SbB3N4 (#25), at 1.5 GPa
functional: GFN1-xTB (tight binding)
calculated band gap: 0.00 eV